Crystal	Space group	System	Functional	Remark	Result	observed
RbCsH₂Cl₄	No. 97	-	mBJ	doubtful	hole mass (harmonic mean over directions) 2.646 m_e	-
Ge₃Si₃N₈	No. 146	-3% [0001] uniaxial strain	PBEsol	doubtful	hole mass (harmonic mean over directions) 1.283 m_e	-
Zr₂SrBaO₆	No. 38	ε_biax = +1% in the (100) plane	mBJ	doubtful: the result may have an error that comes from the set-up or the analysis	hole mass (harmonic mean over directions) 1.691 m_e	-
C₄H₈N₁₀O₈	No. 2	P = 3 GPa	LDA	-	hole mass (harmonic mean over directions) 3.802 m_e	-
COS	R3m	+2% biaxial strain in the (10-10) plane	HSE06+D3	doubtful	hole mass (harmonic mean over directions) 4.123 m_e	-
TiO2(B)	C2/m	+4.5% shear strain between [001] and [010]	PBEsol	-	hole mass (harmonic mean over directions) 3.756 m_e; energy relative to the unstrained cell 4.383 meV/atom; shear stress 2.636 GPa	unstrained TiO2 (anatase, I41/amd): hole mass = 0.8 m_e (298 K)
NiSr₃N₂O	No. 123	ε_biax = +0.75% in the (001) plane	r2SCAN	-	hole mass (harmonic mean over directions) 0.977 m_e; largest spin moment on one atom 1.067 μB; energy relative to the unstrained cell 0.907 meV/atom; mean in-plane stress, positive in tension 1.222 GPa	-
NaKRbAs	No. 186	-	r2SCAN	-	hole mass (harmonic mean over directions) 0.953 m_e; shear modulus (Hill average) 10.10 GPa; Young's modulus (Hill average) 25.10 GPa; elastic constant C11 34.40 GPa; elastic constant C12 10.59 GPa	-
Sn₃S₄Se₂	-	isolated sheet, biaxially strained in plane by +3%	PBEsol	-	hole mass (harmonic mean over directions) 0.432 m_e; energy relative to the unstrained cell 17.69 meV/atom; mean in-plane stress, positive in tension 2.272 N/m	-
YBaLiICl₅	No. 1	lattice parameters set to LiBaBiICl₅ values	LDA	doubtful	hole mass (harmonic mean over directions) 3.810 m_e	-
Sc₂In₃N₅	No. 12	+1% [001] uniaxial strain	LDA	-	hole mass (harmonic mean over directions) 0.449 m_e	-
MgBa₂N₆Si₆O₆	No. 148	-	mBJ	-	hole mass (harmonic mean over directions) 3.631 m_e	-